Simulation summary

Crystal, Case, Theory, Remark, ΔE_diss(0 K) [eV]
the gas-phase dissociation CrO2H(NMe2) → CrO2H + NMe2, -, PBE0-D3(BJ)//ωB97X-D3(BJ), not checked against measurements; the double hybrid and the other functionals disagree, 3.13
gas-phase dissociation BMe2Ph → BMePh + CH3, -, PBE0-D3(BJ)//ωB97X-D3(BJ), not checked against measurements, 4.29
isolated-molecule dissociation Pt(OH)(Me-amd) → Pt(OH) + Me-amd, "Me-amd: N,N'-dimethylacetamidinato", PBE0-D3(BJ)//ωB97X-D3(BJ), not checked against measurements, 3.84
gas-phase dissociation BMe2(CH2Ph) → BMe(CH2Ph) + CH3, -, CCSD(T)//ωB97X-D3(BJ), not checked against measurements, 4.42
gas-phase dissociation IrCp(CO)(NCMe) → IrCp(CO) + MeCN, NCMe: acetonitrile, r2SCAN-D4//ωB97X-D3(BJ), not checked against measurements; a ground state's spin is unsure, 1.87
gas-phase dissociation Sn(iPr)(NMe2) → Sn(NMe2) + iPr, -, CCSD(T)//ωB97X-D3(BJ), not checked against measurements, 2.15
gas-phase dissociation PCl2(OSiMe3) → PCl(OSiMe3) + Cl, -, CCSD(T)//ωB97X-D3(BJ), not checked against measurements, 3.49
the gas-phase dissociation SeMe(NiPr2) → SeMe + NiPr2, -, r2SCAN-D4//ωB97X-D3(BJ), not checked against measurements, 1.73
gas-phase dissociation Ta(NEt)I3 → TaI3 + NEt, -, CCSD(T)//ωB97X-D3(BJ), not checked against measurements; a ground state's spin is unsure, 6.48
gas-phase dissociation MgCp(OSiMe3) → Mg(OSiMe3) + Cp, -, PBE0-D3(BJ)//ωB97X-D3(BJ), not checked against measurements, 3.43
the gas-phase dissociation BMe3(SMe2) → BMe3 + Me2S, -, r2SCAN-D4//ωB97X-D3(BJ), not checked against measurements, 0.33
gas-phase dissociation NbCl5(PMe3) → NbCl4(PMe3) + Cl, -, PBE0-D3(BJ)//ωB97X-D3(BJ), not checked against measurements, 2.95